Crystal & Symmetry & System & Method & Remark & Formation energy [eV] \\
\hline
LaRuCoB2 & I-4m2 & neutral B vacancy, 25-atom cell, from the pure elements & r²SCAN & - & 2.7 \\
HfTi$_{6}$SiC$_{4}$ & P$\bar{6}$m2 & neutral vacant C site (Va$_{\mathrm{C}}$) (site 2 of 2), 48-atom simulation cell, with respect to the elemental phases & PET-MAD-S 1.6 (machine-learned potential) & - & 2.3 \\
Zr$_{2}$Nb$_{2}$C$_{3}$ & R$\bar{3}$m & neutral vacant C site (Va$_{\mathrm{C}}$) (next to 6 Nb), 28-atom simulation cell, with respect to the elemental phases & r²SCAN & - & 0.5 \\
Y2MnSi2 & C2/m & neutral Si vacancy (next to 3 Mn, 1 Si and 5 Y), 30-atom cell, from the pure elements & MACE-MPA-0 (machine-learned potential) & - & 2.9 \\
CaLaN4 & C2 & neutral La vacancy, 24-atom cell, from the pure elements & r2SCAN+SOC & doubtful: it includes the strain energy of another functional's geometry & 4.4 \\
CoPdAs6 & C2/m & neutral As vacancy (site 2 of 4), 32-atom cell, from the pure elements & HSE06 & doubtful: it includes the strain energy of another functional's geometry & 2.1 \\
Au2Ag7InSn2 & Amm2 & neutral Ag-on-Au antisite, 36-atom cell, from the pure elements & vdW-DF3-opt1 & doubtful: it includes the strain energy of another functional's geometry & 0.1 \\
Mg$_{2}$VIn$_{3}$S$_{8}$ & R$\bar{3}$m & neutral Mg self-interstitial (Mg$_{\mathrm{i}}$), 28-atom simulation cell, with respect to the elemental phases & PBEsol & - & -1.2 \\
V$_{4}$Cr & R$\bar{3}$m & neutral vacant Cr site (Va$_{\mathrm{Cr}}$), 35-atom cell, V-rich growth conditions & PET-OMAD-S (machine-learned potential) & - & 2.3 \\
YScIrNi & F-43m & neutral Ir-on-Ni antisite, 32-atom cell, from the pure elements & r2SCAN+rVV10 & - & -1.0 \\
VNi14Si & P4/mmm & neutral Ni vacancy (site 4 of 5), 32-atom cell, from the pure elements & PET-OMat-S (machine-learned potential) & - & 1.4 \\
V$_{3}$PdCu & I4mm & neutral antisite Cu on the Pd sublattice (Cu$_{\mathrm{Pd}}$), 25-atom simulation cell, with respect to the elemental phases & r2SCAN+SOC & doubtful: it includes the strain energy of another functional's geometry & 0.7 \\